Computed values

According to r2SCAN, from the optical spectrum, Hg2Ga3 (space group I-43d) has a free-carrier plasma frequency ωp of 4.26 eV.